Within GFN1-xTB (tight binding), hcp Cu (remark: without LO-TO splitting) is found to have an ω_max(Γ) of 149 cm^-1.